First-principles data

When LiO (lithium peroxide) in Cmce is calculated with HSE06, the direction-averaged hole mass mh (harmonic mean) is 1.845 m₀.
We ran optPBE-vdW on NaBiTi2O6 (sodium bismuth titanate) in C2/c and found that its direction-averaged hole mass mh (harmonic mean) is 4.122 m₀.
We ran SG4 on In2SnI4 in C2/m and found that its direction-averaged hole mass mh (harmonic mean) is 0.589 m₀.
When SbNO in I2_12_12_1 (uniaxially strained by -4.5% along [001], zero transverse strain) is calculated with PBEsol, the direction-averaged hole mass mh (harmonic mean) is 2.398 m₀, the energy relative to the unstrained structure is 2.905 meV per atom and the applied uniaxial stress (σ > 0 for tension) is -1.031 GPa.
We ran rev-vdW-DF2 on ordered W0.75Mo0.25S2 in Imm2 (-2% (010) biaxial strain) and found that its direction-averaged hole mass mh (harmonic mean) is 0.822 m₀, its energy relative to the unstrained structure is 13.84 meV per atom and its half-trace of the in-plane stress tensor (compression negative) is -6.202 GPa.
We ran PBEsol on KOsAlH6 in P312 (remark: doubtful) and found that its direction-averaged hole mass mh (harmonic mean) is 4.422 m₀.
We ran r²SCAN on Ga5AlP2As4 in Pmm2 (+3.6% shear deformation between [010] and [001]) and found that its direction-averaged hole mass mh (harmonic mean) is 0.195 m₀, its energy relative to the unstrained structure is 5.627 meV per atom and its tangential stress is 2.278 GPa.
When K2CdSnCl6 in R3 (at the lattice parameters of K2CdSnBr6) is calculated with HLE16, the direction-averaged hole mass mh (harmonic mean) is 2.110 m₀.
We ran PBEsol on GdCuSTe in R-3m and found that its direction-averaged hole mass mh (harmonic mean) is 0.555 m₀ and its largest atomic spin magnetic moment is 6.749 Bohr magnetons.
When RbPbRhF6 in F-43m is calculated with GLLB-SC (remark: doubtful: the differences between the cells may be largely numerical noise or rounding), the direction-averaged hole mass mh (harmonic mean) is 3.701 m₀.
When SnAu2Cl8 in P-1 is calculated with LMBJ (remark: doubtful), the direction-averaged hole mass mh (harmonic mean) is 3.810 m₀.
We ran LDA on Ba2TlNbO6 in R-3 (uniaxially strained by +1.6% along [0001], zero transverse strain) (remark: doubtful) and found that its direction-averaged hole mass mh (harmonic mean) is 0.705 m₀.